P on Si's site next to a vacancy of O in HfSiO4 in I41/amd (charge 0, spin 1/2, about Cs symmetry, nucleus: Hf with 7 O at 2.11 to 2.26 Å, with the most spin) was studied in r2SCAN on HSE06 geometries (remark: hardly checked against measurements for such a metal; this charge is never the stable one; the orbital term is left out, and may be large; the isotropic part lacks core polarization), where its isotropic component of the ¹⁷⁷Hf hyperfine tensor equals 85.0 MHz and its ¹⁷⁷Hf dipolar HFC A_dip (A∥ = A_iso + 2A_dip) equals 9.04 MHz.
Within PBEsol on HSE06 geometries, selenium incorporated on the oxygen sublattice in m-hafnium oxide (charge +1, spin 1/2, on the O site with 3 Hf at a mean 2.08 Å, about C1 symmetry, nucleus: Hf with 6 O at 2.04 to 2.19 Å and 1 Se at 2.49 Å, 2.49 Å from the atom with the most spin) (remark: this charge is never the stable one; the isotropic part lacks core polarization) is found to have an isotropic component of the ¹⁷⁷Hf hyperfine tensor of -10.0 MHz and a ¹⁷⁷Hf dipolar HFC A_dip (A∥ = A_iso + 2A_dip) of -0.42 MHz.
Al on Zr's site next to Al on Zr's site in HfZrO4 in Pc (polar orthorhombic phase, Hf and Zr in alternate (001) planes, charge -1, spin 1/2, about C1 symmetry, nucleus: Hf with 7 O at 2.06 to 2.33 Å, 3.48 Å from the atom with the most spin) was studied in hybrid DFT (HSE06) (remark: this charge is never the stable one; the isotropic part lacks core polarization), where its isotropic component of the ¹⁷⁷Hf hyperfine tensor equals -4.75 MHz and its ¹⁷⁷Hf dipolar HFC A_dip (A∥ = A_iso + 2A_dip) equals 0.28 MHz.
Within r2SCAN on HSE06 geometries, a hafnium–hafnium defect pair (Hf_Al–Hf_Al) in alpha-alumina (charge -1, spin 1/2, about Ci symmetry, nucleus: Hf with 6 O at 2.07 to 2.21 Å, part of the defect and with the most spin, mean of 2 alike) (remark: hardly checked against measurements for such a metal; the orbital term is left out, and may be large; the isotropic part lacks core polarization) is found to have an isotropic component of the ¹⁷⁷Hf hyperfine tensor of 20.0 MHz and a ¹⁷⁷Hf dipolar HFC A_dip (A∥ = A_iso + 2A_dip) of -7.47 MHz.
Within hybrid DFT (HSE06), Hf on La's site next to Y on La's site in hexagonal La2O3 in P-3m1 (charge 0, spin 1/2, about C1 symmetry, nucleus: Hf with 6 O at 2.10 to 2.16 Å, part of the defect, 3.78 Å from the atom with the most spin) (remark: the isotropic part lacks core polarization) is found to have an isotropic component of the ¹⁷⁷Hf hyperfine tensor of 14.2 MHz and a ¹⁷⁷Hf dipolar HFC A_dip (A∥ = A_iso + 2A_dip) of 0.27 MHz.